[HISS] monoclinic Sc2CuGe2 (C2/m): electronic DOS in a window of about ±0.4 eV centered on the Fermi energy = 0.416 states/eV per atom
[HISS] rhombohedral Mo2Si5C7 (R3m), substitutional P on the Si site (site 4 of 5), 20% P: electronic DOS in a window of about ±0.4 eV centered on the Fermi energy = 0.221 states/eV per atom
[r2SCAN] hexagonal Ru2B3 (P63/mmc): electronic DOS in a window of about ±0.4 eV centered on the Fermi energy = 0.193 states/eV per atom
[r2SCAN+D3(BJ)] trigonal TiPt2Se3Te3 (P3m1), substitutional Sb on the Te site (site 1 of 3), 1 in 12 (remark: doubtful): electronic DOS in a window of about ±0.4 eV centered on the Fermi energy = 0.359 states/eV per atom
[LDA] cubic Zr6PdIn (Pm-3), substitutional Pb on the In site, 1 in 4: electronic DOS in a window of about ±0.4 eV centered on the Fermi energy = 1.065 states/eV per atom
[HSE06] tetragonal Y2Pd3RhGe4 (P-4m2), neutral Pd-site vacancy (5-fold site), 40-atom cell: electronic DOS in a window of about ±0.4 eV centered on the Fermi energy = 0.386 states/eV per atom
[LDA] Heusler ZrAu2In (Fm-3m): electronic DOS in a window of about ±0.4 eV centered on the Fermi energy = 0.384 states/eV per atom
[r2SCAN+rVV10] trigonal TaSn2SSe5 (P3m1), neutral S-on-Se antisite (site 5 of 5), 36-atom cell: electronic DOS in a window of about ±0.4 eV centered on the Fermi energy = 0.238 states/eV per atom
[PBEsol] fluorite-type CoSi2 (Fm-3m), Pt substituting for Si, 1 in 16: electronic DOS in a window of about ±0.4 eV centered on the Fermi energy = 0.377 states/eV per atom
[r2SCAN+D3(BJ)+SOC] monoclinic Ti4TaRu (C2/m): electronic DOS in a window of about ±0.4 eV centered on the Fermi energy = 1.071 states/eV per atom
[HSE06] rhombohedral PtTe (R-3m), substitutional Ir on the Pt site, 1 in 14: electronic DOS in a window of about ±0.4 eV centered on the Fermi energy = 0.386 states/eV per atom
[r2SCAN+SOC] tetragonal ordered Zr0.5Ti0.5N (P4mm), substitutional Sn on the Ti site (site 2 of 4), 12.5% Sn: electronic DOS in a window of about ±0.4 eV centered on the Fermi energy = 0.416 states/eV per atom